Computed values

Compound  System  Theory  Remark  ¹⁷O quadrupole coupling constant (C_Q) [MHz]
amorphous InGaZnO<sub>4</sub> with a low mass density of 4.75 g cm⁻³  O atom (bonded to 1 Ga and 2 Zn at 1.82 to 1.91 Å), defect-free quenched configuration #8  HSE06 on r2SCAN geometries  such values missed their lab check; a learned potential made the glass  4.73